Computed values

At the DFT (r2SCAN) level, the 197Au Mössbauer spectrum of Y-Au-Cd compound YAu2Cd (space group Fm-3m) shows a Mössbauer quadrupole splitting of gold of 0.00 mm/s.